| Formula | Space group | Case | Functional | Remark | ΔEf [eV atom⁻¹] |
|---|---|---|---|---|---|
| hexagonal HfRuSi | P6̄m2 | - | r2SCAN+SOC | - | -0.72 |
| BaCoRhAsP | C222 | 1 + 1 superlattice | OFR2 | doubtful: it includes the strain energy of another functional's geometry | -0.83 |